Within TM, a Ba₂MgS₂I₂(100) slab (space group I4/mmm) (7.4 Å film) is found to have an electron affinity of 2.51 eV.